Computed values

- reaction MoH2Cp2* → MoHCp2* + H* on Mo(110) precovered with 4.6 NH per nm², 1.75 nm² cell: rev-vdW-DF2 length of the breaking Mo-H bond in the transition state 2.46 Å, imaginary frequency of the transition state (magnitude, rigid slab) 343 1/cm, net charge on the adsorbate at the saddle point (Bader partitioning) -1.67 e, zero-point energy correction to the forward activation energy -0.06 eV